With PW6B95-D3(BJ)//ωB97X-D3(BJ), we obtain for the reactant-side complex (gas-phase protolysis, InF$_3$ + CH$_3$OH → In(CH$_3$O)F$_2$ + HF) (spin singlet) (remark: not checked against measurements) an enthalpy at 298 K with respect to the infinitely separated reactants of -102.1 kJ/mol.